Q: What does HSE03+SOC give for a BaScAu(1 0 0) slab (P4/nmm) (12.0 Å film)?
A: The work function is 2.49 eV.

Q: What does sX-LDA give for a 2D sheet of MnPtSe4 (C2/m) (1 layer) (remark: not the ground state; doubtful)?
A: The work function is 5.77 eV.

Task: estimate the HISS result for a (010) film of Zr2PtGe (about 8 Å thick (on the ordered crystal's own axes), with Pd for the outermost Pt).
Answer: work function 3.65 eV

Q: What does HSE06 give for a Sc2CoAl4Ge2(1 0 0) slab (I4/mmm) (4.0 Å film)?
A: The work function is 4.02 eV.

Q: What does HSE06 give for a Ni3Ge4(0 0 1) slab (C2/m) (14.0 Å film)?
A: The work function is 4.51 eV.

Task: estimate the r2SCAN+SOC result for a Pt3Ag(11-20) slab (R-3m) (5.5 Å film).
Answer: work function 5.10 eV

Q: What does r2SCAN+SOC give for a Mg2LaAs2(11-20) slab (P-3m1) (10.9 Å film)?
A: The work function is 2.91 eV.

Task: estimate the HSE06 result for a PdAu3In(0 0 1) slab (Cmcm) (7.9 Å film).
Answer: work function 4.70 eV